First-principles data

Mn4Ir2Rh4Pt2Al3Ga in Fmm2
functional: WC
magnetic moment per atom: 1.10 Bohr magnetons per atom

C8Hf5Ti3 in P1, neutral titanium-site vacancy (site 1 of 3), 48-atom cell, chemical potentials of the pure elements
functional: MACE-MPA-0 (machine-learned potential)
formation energy E_f: 7.78 eV

Al2NbRu3 in P4/mmm, neutral aluminum-site vacancy, 24-atom cell, chemical potentials of the pure elements
functional: DFT-PBEsol
formation energy E_f: 4.37 eV

Nb5V in C2/m
functional: OFR2
calculated bandgap: 0.00 eV

(11-20)-oriented RhS2Te surface in R-3m, 8.8 Å thick film
functional: DFT-r2SCAN
mean nearest-neighbour (NN) spacing: 2.395 Å
geometric slab thickness excluding atomic radii: 7.064 Å
shortest interatomic distance d_min: 2.232 Å

In2PAs in Pmm2, neutral P vacancy (site 2 of 3), 32-atom cell
functional: DFT-r2SCAN
remark: doubtful: the moment doesn't fit the electron count, so bands are partly filled on this k-mesh
cell spin magnetic moment: 0.778 μB
maximum site-projected spin moment: 0.103 μB

K2Te5 in C2/m, neutral tellurium-site vacancy (4-fold site), 28-site supercell, μ_K at the K-rich limit
functional: DFT-PBEsol
remark: doubtful
formation energy E_f: 0.22 eV

C5NbTa2V2 in R-3m, nitrogen-for-carbon substitution (next to 3 Nb and 3 V), 1 out of 20
functional: DFT-PBEsol
remark: doubtful: the cells may differ in a second way, such as a distortion that only some of them made, so their differences needn't come from the stated change
D(E) averaged from about 0.4 eV below to about 0.4 eV above EF: 0.388 states/eV per atom

Hf3S3Se5Ti in Pm, atomically thin sheet, layer count 1
functional: vdW-DF-cx
conduction band minimum below the vacuum level: 5.39 eV

(10-10)-oriented Co3Fe2Ge surface in P-3m1, 3.4 Å thick film
functional: DFT-PBEsol
remark: doubtful: the result may have an error that comes from the set-up or the analysis
maximum site-projected spin moment: 2.910 μB

2H-WS2 in P63/mmc, neutral W vacancy, 24-atom cell, W-rich
functional: PET-MAD-S 1.6 (machine-learned potential)
remark: doubtful: it includes the strain energy of another functional's geometry
formation energy E_f: 5.53 eV

GeMgO8Zn5 in Immm
functional: DFT-PBEsol
ΔHf: -1.68 eV atom⁻¹

(001)-oriented Cu3Pd4Sn2 surface in C2/m, 15.9 Å thick film
functional: DFT-PBEsol
D(E) averaged from about 0.2 eV below to about 0.2 eV above EF: 0.393 states/eV per atom

Cd6S2Se3Te in P31m, (10-10) surface, 6.4 Å film
functional: TM
conduction band minimum below the vacuum level: 3.81 eV

Cr3Fe2Ir4 in Immm
functional: MACE-MPA-0 (machine-learned potential)
remark: not the ground state; doubtful: the cell and its end members may not have kept one structure
mixing energy relative to Fe5Ir4 and Cr5Ir4 in the I4/mmm structure: -45.33 meV per atom

(110)-oriented BaCaSr4 surface in P4/mmm, 10.0 Å thick film
functional: r2SCAN+SOC
calculated bandgap: 0.00 eV

BaVS3 (barium vanadium sulfide) in C222_1, (110) facet, 11.4 Å thick film
functional: DFT-PBEsol
specific surface energy: 0.33 J/m^2

VPO4F in P-1, neutral P-on-V antisite (site 2 of 2), 28-atom cell
functional: DFT-PBEsol
cell spin magnetic moment: 4 μB
maximum site-projected spin moment: 1.127 μB

(10-10)-oriented 2H delafossite silver aluminate surface, 12.5 Å thick film
functional: PET-MAD-S 1.6 (machine-learned potential)
specific surface energy: 1.00 J/m^2

hexagonal magnesium diboride, lutetium-for-magnesium substitution, 1 out of 24
functional: optB86b-vdW
remark: doubtful: it includes the strain energy of another functional's geometry
energy of substitution: -1.54 eV

anti-CdI2-type dititanium oxide
functional: BLYP
D(E) averaged from about 0.4 eV below to about 0.4 eV above EF: 0.431 states/eV per atom

RbI3 in Pnma, (001) surface, 14.7 Å film
functional: DFT-PBEsol
conduction band minimum below the vacuum level: 4.14 eV

(110)-oriented Mg3Pt2Zr surface in Pmc2_1, 7.4 Å thick film
functional: DFT-r2SCAN
D(E) averaged from about 0.2 eV below to about 0.2 eV above EF: 0.579 states/eV per atom

Ga3InTe4 in P6_3mc, mercury-for-gallium substitution (site 3 of 3), 1 out of 18
functional: rVV10
D(E) averaged from about 0.4 eV below to about 0.4 eV above EF: 0.096 states/eV per atom